DFT (r2SCAN) run on amorphous In-Ga-Zn oxide (In:Ga:Zn = 3:1:1), O atom (bonded to 3 In and 1 Zn; 3.87 Å from the defect) at an O vacancy (charge 0; the missing O was bonded to 2 In and 2 Zn; nearest metals In at 1.6 Å, In at 1.8 Å, Zn at 2.3 Å, Zn at 2.5 Å and Zn at 3.2 Å) (remark: not checked against measurements; a learned potential made the glass; includes a lasting rearrangement of the glass; with the core hole its sign may differ) finished: initial-state ΔBE(O 1s) vs. the O mean in the defect-free film = -0.23 eV, initial-state oxygen 1s core-electron binding energy minus that of the same atom without the defect = -0.10 eV
DFT (r2SCAN) run on β-Si3N4 (P63/m), Al on Si's site next to a vacancy of N, on the N site with 3 Si neighbours at a mean 1.73 Å, net spin 0 μB at charge 0 and 1 μB at charge -1 (remark: from an extrapolated curve; such barriers missed their lab check, and real ones can be far lower) finished: ΔEb for electron capture, q = 0 (classical, from potential energy curves along the configuration coordinate) = 0.23 eV
DFT (r2SCAN) run on In-Ga-O in the amorphous phase (In:Ga at. ratio 1:5), Ga atom (bonded to 5 O; to 4 O without the defect; 2.77 Å from the defect) at interstitial H (charge -1; as a hydroxyl; nearest metals Ga at 2.4 Å, Ga at 2.7 Å, In at 2.7 Å, Ga at 2.8 Å and In at 3.2 Å) (remark: such values missed their lab check; a learned potential made the glass; it may ionize in a larger cell; metals trap two of the electrons, and in HSE06 such forms are almost never as stable as charge +1) finished: gallium-71 quadrupolar coupling C_Q = -21.1 MHz, η (EFG) = 0.04
hybrid DFT (HSE06) run on α-Al₂O₃, Mg dopant on an Al site next to a Si dopant on an Al site, charge -1, spin 1/2, about C1 symmetry, nucleus: Mg with 6 O at 1.94 to 2.09 Å, part of the defect, 3.11 Å from the atom with the most spin (remark: this charge is never the stable one; the isotropic part lacks core polarization) finished: smallest-magnitude principal value of the ²⁵Mg hyperfine tensor = -0.14 MHz, magnesium-25 hyperfine interaction along the principal axis of second-strongest coupling = -0.23 MHz, ²⁵Mg principal hyperfine coupling constant of largest magnitude = -0.45 MHz
DFT-LDA run on Hf₀.₂₅Zr₀.₇₅O₂:Sc (Pca2₁, 12.5% cation-site substitution, 3.12% of O sites vacant for charge balance), stress-free, Zr₂₁Hf₇Sc₄O₆₂ SQS supercell, one configuration (remark: not checked against measurements; the polar phase is strongly distorted) finished: isotropic aggregate bulk modulus, (KV + KR)/2 = 221 GPa, Hill-averaged shear modulus = 87 GPa
PBEsol + Kubo-Greenwood run on CoSi (P2₁3), disorder due to antisite defects, long-range order 0.90, with 1 for full order and 0 for random, initialized ferromagnetically, frozen ions, averaged over crystal directions (remark: not checked against measurements; unreliable and perhaps mostly an artifact, as the method gives even the perfect crystal a sizable resistivity; the host has few or slow carriers, so it may be off severalfold) finished: residual resistivity ρ_↑ of the spin channel parallel to the initial magnetic moments = 740 μΩ cm, ρ0↓ (↓ = spin antiparallel to the starting moments) = 650 μΩ cm
r2SCAN+rVV10 run on vitreous La₂Si₂O₇, one H2 molecule, at rest in the lowest-energy site of one cell, centered 2.7 Å from the nearest atom of the pristine glass, shortest contact H–O 2.48 Å (remark: a learned potential made the glass) finished: net charge of the molecule from Bader analysis = -0.01 e, molecular bond distance d_mol = 0.749 Å, maximum host-atom displacement = 0.09 Å, energy cost of deforming the glass = 0.01 eV
ωB97X-D3(BJ) run on gas-phase ligand metathesis Ta(N(CH₃)₂)5 + Si₂H₆ → TaH(N(CH₃)₂)4 + CH₃N(CH₃)SiH₂SiH₃ finished: reaction entropy change ΔS at 298 K and a pressure of 1 bar = 50.9 J/(mol K), ΔZPE of reaction = -0.1 kJ mol⁻¹
r2SCAN on r2SCAN+rVV10 geometries run on free-standing (001) slab of tetragonal (P42/nmc) Hf₀.₅Zr₀.₅O₂ with 6 cation layers, top and bottom each with 1 replacement(s) of one O by 2 Cl per 26 Å² cell, alternating atomic layers of Hf and Zr, (hkl) in the 3.6 × 3.6 × 5.2 Å setting (remark: not checked against measurements; it may have no barrier to the lower form; only metastable) finished: surface energy per unit area (mean of both faces, relative to the crystal and free HCl and H2O at 0 K) = 1.32 J/m^2, E − E_ref (ref.: bulk monoclinic P21/c with isolated HCl and H₂O at 0 K) = 464.9 meV per cation
r2SCAN on HSE06 geometries run on zinc-blende SiGe (F-43m), Ta on Si's site, an ordered alloy, charge 0, spin 1/2, about D2d symmetry, nucleus: Si with 4 Ge at 2.39 to 2.40 Å, 7.87 Å from the atom with the most spin, mean of 8 alike (remark: the isotropic part lacks core polarization) finished: Fermi-contact hyperfine coupling a for silicon-29 = -2.26 MHz, axial spin-dipolar term b of the ²⁹Si A-tensor (A∥ = a_iso + 2b) = 0.11 MHz
DFT (PBEsol) run on monolayer Al₂S₂Se in the α-In₂Se₃ structure with atomic sequence S–Al–Se–Al–S from bottom to top, in a form with sixfold metals and the middle anion off-centre, on its own relaxed lattice (remark: not checked against measurements) finished: relative energy with respect to the polar structure = -110.72 meV per 5-atom cell
HSE06 on r2SCAN geometries run on silicon-doped GaAlAs₂ (P-4m2) containing 6.8×10²⁰ cm⁻³ of substitutional Si_As (3.12% of that sublattice), ordered alloy, periodic dopants in charge state q = 0, undoped lattice parameters from r2SCAN, w/o SOC (remark: not checked against measurements) finished: shift with doping of the lowest-lying state of the split conduction band minimum (CBM) = 0.035 eV, spectral weight carried by the lowest level arising from the conduction-band-edge splitting = 83 %, doping-induced shift of the second-lowest level of the split conduction band edge = 0.167 eV, spectral weight carried by the second-lowest level arising from the conduction-band-edge splitting = 13 %
harmonic transition-state theory on rev-vdW-DF2 run on dissociation of adsorbed NH₃ into adsorbed NH₂ and H on (CH₃)₃CN-precovered Mo(321) (3.0 (CH₃)₃CN per nm²), surface cell area 1.67 nm² (remark: this method missed its lab check on clean surfaces' barriers; the layer has a lower arrangement that the search missed; counts from the reactant's rearranged layer; the top may be too high, as its layer is in a higher form than the reactant's; the search may have missed a lower arrangement of the layer) finished: common logarithm of the rate constant of the back reaction in s⁻¹ per site, at 300 °C and unit coverages = -4.7
r2SCAN with half a core hole run on InGaZnO₄ quenched into the amorphous state at 3 K ps⁻¹, O atom (neighbours Ga at 1.87 Å (which has 4 O), Zn at 1.97 Å (4 O), Zn at 2.00 Å (4 O), In at 2.20 Å (6 O)), non-defective cell, melt-quench realization 7, spectrum broadened by 1 eV, photon energies calibrated using the experimental ZnO peak (remark: not checked against measurements; a learned potential made the glass) finished: absolute height of the 1st of 3 peaks in the oxygen K-edge absorption spectrum = 0.97 Mb, σ_peak (O K-edge, 2nd of 3 peaks) = 1.20 Mb, O K-edge XAS peak height (absolute cross section, 3rd of 3 peaks) = 0.40 Mb
DFT (r2SCAN) run on non-crystalline In–Ga–Zn oxide with [In]:[Ga]:[Zn] = 10:1:1, Zn atom (bonded to 4 O; 3.59 Å from the defect) at an O vacancy holding one H (charge -1; as H on metal; the missing O was bonded to 2 In and 1 Ga; nearest metals In at 1.6 Å, In at 2.1 Å, Ga at 2.4 Å, Zn at 3.6 Å and In at 3.9 Å) (remark: such values missed their lab check; a learned potential made the glass; it may ionize in a larger cell; metals trap two of the electrons, and in HSE06 such forms are almost never as stable as charge +1) finished: ⁶⁷Zn NMR quadrupolar coupling parameter C_Q = -26.4 MHz, η (EFG) = 0.63
r2SCAN+rVV10 run on layered hexagonal GaN alloyed with Ca and Sn (12.5% and 12.5% of the cation sublattice, respectively), flat layers imposed, stress-free, Ga₃₆Ca₆Sn₆N₄₈ SQS supercell, one configuration finished: mean net Bader charge of Ga = 1.67 e, mean net Bader charge of Sn = 2.11 e, mean net Bader charge of Ca = 1.43 e, mean net Bader charge of N = -1.69 e
hybrid DFT (HSE06) run on alpha-quartz SiO2 (P3221), Ga on Si's site next to interstitial Li, charge +1, spin 1/2, about C1 symmetry, nucleus: O with 2 Si at 1.59 to 1.64 Å, 2.52 Å from the atom with the most spin (remark: HSE06, which gave the structure, may spread the hole too far) finished: oxygen-17 hyperfine interaction tensor eigenvalue closest to zero = 1.89 MHz, oxygen-17 hyperfine interaction tensor eigenvalue with the middle absolute value = 2.18 MHz, largest-magnitude principal value of the ¹⁷O hyperfine tensor = -38.9 MHz, core correction A1c to the ¹⁷O Fermi-contact hyperfine coupling = 11.1 MHz
DFT (r2SCAN) run on zircon-type HfSiO₄, P dopant on a Si site next to an Y dopant on a Hf site, charge -2, atom: O with 1 P at 1.57 Å, 1 Y at 2.25 Å and 1 Hf at 2.26 Å, 1.5 Å from the defect finished: ground-state Bader charge of O = -1.48 e, defect-induced change in the Bader charge on oxygen = 0.00 e
PBEsol on HSE06 geometries run on AlN, Ca dopant on an Al site next to a Li dopant on an Al site, charge -2, spin 1/2, about Cs symmetry, nucleus: Ca with 5 N at 2.16 to 2.78 Å, part of the defect, 2.16 Å from the atom with the most spin finished: ⁴³Ca quadrupolar coupling constant CQ = 1.88 MHz, Voronoi spin population of the atom = 0.040 electrons
rev-vdW-DF2//r2SCAN+rVV10 run on initially bare 4H-SiC(112̄0) after adsorption of 7.5 HCl per nm², removal of one surface atom as SiCl(g), 1.07 nm² surface cell (remark: not checked against measurements; an upper bound) finished: energy required for removal at the least strongly held site found, any ligands being taken from the surface = 8.09 eV
r2SCAN on HSE06 geometries run on GaN, Mn dopant on a Ga site next to an O dopant on a N site, charge 0, spin 5/2, about Cs symmetry, nucleus: Mn with 3 N at 2.05 Å and 1 O at 2.16 Å, part of the defect and with the most spin (remark: not checked against measurements) finished: nuclear quadrupole coupling constant of ⁵⁵Mn = 54.5 MHz
r2SCAN + transition-state theory run on interstitial H in amorphous In-Mg oxide (In:Mg = 5:1), mean over samples (remark: a learned potential made the glass; the activation energy is too high, to judge by measurements on In-Ga-Zn oxides) finished: defect diffusivity at 100 °C in charge state +1, as log10(D in cm²/s) = -18.1, defect diffusivity at 200 °C in charge state +1, as log10(D in cm²/s) = -14.6, defect diffusivity at 300 °C in charge state +1, as log10(D in cm²/s) = -12.3, defect diffusivity at 400 °C in charge state +1, as log10(D in cm²/s) = -10.8
r2SCAN with semicore states run on non-crystalline In–Ga–Zn oxide with [In]:[Ga]:[Zn] = 2:3:1, Ga atom (bonded to 5 O at 1.84 to 2.22 Å), no defects, quench #7 (remark: such values missed their lab check; a learned potential made the glass) finished: gallium-71 quadrupolar coupling C_Q = 31.3 MHz
r2SCAN+rVV10 run on monoclinic (P21/c) Hf0.5Zr0.5O2 with Sr on 3.12% of the cation sites and W on 3.12% of the cation sites, stress-free, one quasi-random Hf15Zr15SrWO64 cell finished: effective coordination of W atoms = 6.3, mean W bond length = 1.974 Å, effective coordination of O atoms = 3.3, mean O bond length = 2.129 Å